First-principles data

r2SCAN run on cadmium(II) telluride, yttrium substitutional on cadmium, net charge +1 e finished: q_Bader(Te) averaged over 3 atoms 2.9 Å from the defect center = -0.84 e, net Bader charge of one tellurium atom located 3.0 Å from the centre of the defect = -0.84 e, q_Bader(Cd) averaged over 11 atoms 4.7 Å from the defect center = 0.60 e
r2SCAN run on gallium(III) antimonide, gallium on the antimony site complexed with a tellurium substitutional on antimony, charge -1, atom: Te with 4 Ga at 2.73 to 2.85 Å, part of the defect finished: ground-state partial charge on tellurium from Bader analysis = -0.50 e